Crystal; Symmetry; Functional; Remark; Energy of mixing ΔE_mix (reference states: PdTeI2 and PdTeBr2, both in space group P21/m) [meV atom⁻¹]
PdTeIBr; P21/m; rVV10; doubtful: the cell and its end members may not have kept one structure; 6.549